compound & system & method & remark & result \\
\hline
cyclo[C(CH3)(SiCl)CHCHCHCH] on ZrSi2(021), Si-terminated, axes c < a < b & - & r2SCAN+rVV10//rev-vdW-DF2 & the same calculation in rev-vdW-DF2 missed its lab check & formation energy (gas-phase reference states: CH4, SiH4, HCl, H2) 5.29 eV \\
SiH2CH3/PtSi(011) (b < a < c setting, Si-terminated) with 15.8 Si/nm² preadsorbed & lateral cell area: 1.58 nm² & optB88-vdW//rev-vdW-DF2 & the same calculation in rev-vdW-DF2 missed its lab check on clean surfaces; the surface itself rearranges; the layer rearranges into a lower form than its reference; the search may have missed a lower arrangement of the layer & E_form (ref. CH4(g), SiH4(g), H2(g)) -0.88 eV; ΔE_ads relative to the clean surface (positive = weaker adsorption) -0.08 eV \\
interstitial carbon near the interface of nitridated SiO2 on 4H-polytype SiC(11-20) & 0.9 Å into the 4H-SiC from interface 2, bonded to 1 O at charge +2, bonded to 1 N + 3 Si at charge -2, Fermi level at the VBM of 4H-SiC, against graphite & HSE06 hybrid DFT & one site in one model; includes a wider rearrangement of the stack; not checked against measurements & formation energy for a defect charge of -2 10.96 eV \\
substitutional N on an O site near the amorphous Al2O3/amorphous In3GaZn2O8 interface & 0.1 Å into the amorphous In3GaZn2O8 from interface 1, at a site bonded to 1 Al + 1 Ga + 1 In, Fermi level at the VBM of amorphous In3GaZn2O8, against N2 molecules and O2 molecules & r2SCAN meta-GGA & one site in one model; not checked against measurements & formation energy for a defect charge of 0 4.77 eV; formation energy for a defect charge of -1 5.58 eV \\
HCO adsorbed on Rh(100) & - & r2SCAN+rVV10//rev-vdW-DF2 & the same calculation in rev-vdW-DF2 missed its lab check & E_form (ref. CH4(g), H2O(g), H2(g)) 0.76 eV \\
one H₂O added to a-In-Ga-O (In:Ga = 2:1), either as a molecule or as 2 OH & at a site beside a void where it rests at charge 0 as two hydroxyls, with O bonded to Ga at 2.05 Å, In at 2.15 Å, In at 2.35 Å, and O bonded to Ga at 2.10 Å, In at 2.13 Å, In at 2.23 Å, Fermi level at the conduction band minimum, against water vapour & HSE06 hybrid DFT & a learned potential made the glass; not checked against measurements, and a related check on crystals missed; without dispersion; one site in one model & energy of formation for charge state 0 -0.36 eV \\
O-vacancy defect near the interface of an amorphous HfO2 film on amorphous Al2O3 & depth 3.0 Å in a-HfO2 from interface 1, site with 3 Hf bonds, Fermi level at the a-HfO2 valence-band maximum, referenced to O2 molecules & HISS & one site in one model; not converged with the cell's size; a lower structure may be missing; not checked against measurements & formation energy for a defect charge of +2 -2.79 eV \\
H interstitial close to the Ge(001)/HfO2 interface & 0.2 Å into the Ge from interface 1, the upper (001) face of Ge against HfO2, bonded to 1 O at charge +1, bonded to 1 O at charge -1, Fermi level at the VBM of Ge, against H2 molecules & HSE06 hybrid DFT & one site in one model; the H stays a proton, with its electrons on the stack's own atoms; not checked against measurements & formation energy for a defect charge of -1 0.24 eV \\